Crystal & System & Theory & Remark & E$_{ea}$ relative to the bulk conduction-band edge (mean of both sides) [eV] \\
\hline
a free-standing (110) film of 6 cation layers cut from tetragonal (P42/nmc) Hf0.5Zr0.5O2 & indexed on a 3.6 × 3.6 × 5.2 Å cell, Hf and Zr in alternate planes, bare & one-shot HSE06 on r2SCAN+rVV10 orbitals and geometries & not checked against measurements; it may have no barrier to the lower form; only metastable; the k-mesh can miss a band edge & 2.84 \\
a free-standing (010) film of 8 cation layers cut from polar orthorhombic (Pca21) HfO2 & polar axis c, in-plane lattice relaxed, with areas as cut, bare & r2SCAN+rVV10 & not checked against measurements; the k-mesh can miss a band edge & 2.87 \\
unsupported (010) nanosheet comprising 6 cationic layers of m-ZrO$_2$ (P21/c) & double-sided HCl adsorption, 2 per side per 27 Å² cell & HSE06 on r2SCAN+rVV10 geometries & not checked against measurements; sensitive to the arrangement of H; the k-mesh can miss a band edge & 4.04 \\